Simulation summary

Formula & Symmetry & Case & Theory & Remark & Cleavage energy E$_{cl}$ [J/m2] \\
\hline
ordered W$_{0.75}$Mo$_{0.25}$S$_{0.25}$Te$_{1.75}$ & Pm & ultrathin sheet, 1-layer & PBE+D3(BJ) & - & 0.57 \\
BiSbSeTe2 & P2/m & sheet, 1 layer & rev-vdW-DF2 & doubtful: the k-mesh, or the interpolation on it, may be too coarse & 0.31 \\
WSSe & Pm & sheet, 4 layers & SevenNet-l3i5+D3(BJ) (machine-learned potential) & - & 0.54 \\
SnSSe & Cm & ultrathin sheet, 1-layer & SevenNet-l3i5+D3(BJ) (machine-learned potential) & - & 0.33 \\
Hf3S4Se2 & Cm & sheet, 1 layer & MACE-MPA-0+D3(BJ) (machine-learned potential) & - & 0.42 \\
AsNbS$_4$ & Cm & ultrathin sheet, 1-layer & PBE+D3(BJ) & - & 0.43 \\
β-GaSe & P63/mmc & sheet, 1 layer & rev-vdW-DF2 & - & 0.24 \\
Ga2SeS & R3m & sheet, 1 layer & MACE-MPA-0+D3(BJ) (machine-learned potential) & - & 0.32 \\